Calculations on orthorhombic GeMgZr (Pnma) with r2SCAN meta-GGA yield a formation enthalpy of -0.56 eV atom⁻¹.

With r2SCAN meta-GGA, we obtain for triclinic As4H3O12Rb (P1) a formation enthalpy of -1.33 eV atom⁻¹.

With r2SCAN meta-GGA, we obtain for monoclinic P4Ta (C2/c) a formation enthalpy of -0.38 eV atom⁻¹.

Calculations on tetragonal CaPt2ScTi (I-4m2) with r2SCAN meta-GGA yield a formation enthalpy of -0.96 eV atom⁻¹.

With r2SCAN+rVV10, we obtain for monoclinic CH3NH3SnBr3 (Pm) a formation enthalpy of -0.52 eV atom⁻¹.

With r2SCAN meta-GGA, we obtain for orthorhombic MoNb6Ta (Cmmm) a formation enthalpy of -0.03 eV atom⁻¹.

Calculations on rhombohedral ILi7N2 (R3m) with r2SCAN meta-GGA yield a formation enthalpy of -0.65 eV atom⁻¹.

With r2SCAN meta-GGA, we obtain for La2NiAl7Ge4 (P-421m) a formation enthalpy of -0.51 eV atom⁻¹.